Computed values

| crystal | symmetry | method | result |
|---|---|---|---|
| BaCa2(AsO4)2 | R-3 | r2SCAN | hole mass (in the ab plane) 13 m_e; hole mass (along c) 4.3 m_e |
| Co<sub>2</sub>Ti<sub>3</sub>Sb(PO<sub>4</sub>)<sub>6</sub> | P1 | r²SCAN+U | hole mass (at 13° from b) 49 m_e |
| C<sub>2</sub>H<sub>6</sub>N<sub>8</sub>O<sub>3</sub> | P-1 | r²SCAN+rVV10 | hole mass (at 2° from a) 2.2 m_e; hole mass (at 2° from c) 6.5 m_e |
| Li<sub>7</sub>OF<sub>5</sub> | Cmcm | r2SCAN | hole mass (along a) 0.58 m_e |
| Tl2PbZnF6 | R-3 | r2SCAN | hole mass (in the ab plane) 1.1 m_e; hole mass (along c) 1.5 m_e |
| C<sub>7</sub>H<sub>8</sub>O<sub>2</sub>S | P2<sub>1</sub>/c | r²SCAN+rVV10 | hole mass (along c) 5.7 m_e; hole mass (along b) 10 m_e |
| Cs<sub>3</sub>MnCl<sub>6</sub> | I4/mmm | r²SCAN+U+rVV10 | hole mass (in the ab plane) 26 m_e; hole mass (along c) 0.70 m_e |
| Tl<sub>3</sub>ErBi<sub>2</sub>S<sub>6</sub> | C2/m | r²SCAN+rVV10 | hole mass (at 7° from the normal to the ab plane) 0.57 m_e; hole mass (at 7° from a) 0.98 m_e; hole mass (along b) 1.1 m_e |
| Cu<sub>3</sub>Ti<sub>2</sub>Nb<sub>2</sub>O<sub>12</sub> | C2/m | r2SCAN | hole mass (at 2° from c) 1.5 m_e; hole mass (at 2° from the normal to the bc plane) 3.2 m_e; hole mass (along b) 8.0 m_e |
| Lu<sub>5</sub>Tc<sub>2</sub>O<sub>12</sub> | C2/m | r2SCAN | hole mass (at 4° from a) 4.5 m_e; hole mass (along b) 7.0 m_e; hole mass (at 4° from the normal to the ab plane) 15 m_e |
| RbOsNbO<sub>6</sub> | Cm | r2SCAN | hole mass (at 10° from c) 0.68 m_e; hole mass (at 10° from the normal to the bc plane) 7.9 m_e; hole mass (along b) 10 m_e |
| Th<sub>3</sub>N<sub>4</sub> | R-3m | r2SCAN | hole mass (in the ab plane) 0.74 m_e; hole mass (along c) 32 m_e |
| C<sub>10</sub>H<sub>15</sub>N<sub>3</sub>O<sub>5</sub> | P2<sub>1</sub> | r²SCAN+rVV10 | hole mass (at 19° from the normal to the bc plane) 4.4 m_e; hole mass (along b) 11 m_e; hole mass (at 19° from c) 12 m_e |
| PbC<sub>12</sub>N<sub>4</sub>H<sub>10</sub>Cl<sub>2</sub> | P-1 | r²SCAN+rVV10 | hole mass (at 27° from [110]) 2.5 m_e; hole mass (at 27° from [1−1−1]) 3.9 m_e; hole mass (at 18° from [1−11]) 7.6 m_e |
| orthorhombic LaTiO3 | Pnma | r²SCAN+U | hole mass (along b) 5.7 m_e; hole mass (along c) 8.0 m_e; hole mass (along a) 9.2 m_e |
| Y<sub>3</sub>ONS<sub>2</sub> | C2/m | r2SCAN | hole mass (at 11° from a) 0.63 m_e; hole mass (along b) 1.3 m_e; hole mass (at 11° from the normal to the ab plane) 6.8 m_e |
| Np<sub>2</sub>SnCl<sub>8</sub> | C2/m | r²SCAN+rVV10 | hole mass (along b) 3.3 m_e; hole mass (at 24° from [101]) 32 m_e |
| P<sub>4</sub>O<sub>8</sub> | C2/c | r²SCAN+rVV10 | hole mass (at 2° from c) 0.79 m_e; hole mass (along b) 5.6 m_e; hole mass (at 2° from the normal to the bc plane) 29 m_e |
| SrCu<sub>2</sub>GeS<sub>4</sub> | Pmn2<sub>1</sub> | r2SCAN | hole mass (along b) 0.69 m_e; hole mass (along c) 1.8 m_e; hole mass (along a) 2.1 m_e |
| Eu2H3Br | P-3m1 | r2SCAN | hole mass (in the ab plane) 0.14 m_e; hole mass (along c) 3.4 m_e |
| C<sub>12</sub>H<sub>11</sub>N<sub>3</sub>OS | P-1 | r²SCAN+rVV10 | hole mass (at 28° from a) 3.7 m_e; hole mass (at 9° from [01−1]) 6.7 m_e; hole mass (at 10° from [1−1−1]) 12 m_e |
| SrMgTe<sub>2</sub> | R-3m | r²SCAN+rVV10 | hole mass (in the ab plane) 0.93 m_e; hole mass (along c) 0.23 m_e |
| LiFeWO<sub>4</sub>Cl | P2<sub>1</sub>/m | r²SCAN+U | hole mass (along c) 3.5 m_e |
| BaCa<sub>2</sub>ZnF<sub>8</sub> | P-1 | r2SCAN | hole mass (at 8° from [1−10]) 3.2 m_e; hole mass (at 17° from [011]) 10 m_e; hole mass (at 26° from [110]) 23 m_e |